First-principles data

Within r2SCAN ΔSCF on r2SCAN+rVV10 geometries, a surface Hf atom (bonded to 6 O, and to O of the adsorbate; 1.1 Å below the adsorbate-free surface's top heavy atom) beside intact adsorbed SiMe3(OMe) on clean monoclinic HfO2(-111) slab (coverage 0.76 per nm²) (remark: its lab check passed, but had no case like this; its calibration, in a metal, may not carry over; less sure for a transition metal in a compound) is found to have a core-level Hf 4f7/2 binding energy (from the vacuum level of the adsorbate-free surface, calibrated to one measured line) of 21.90 eV.